Simulation summary

r2SCAN run on La3BN4 [Cmc21] finished: net spin moment = 0.00 μB/atom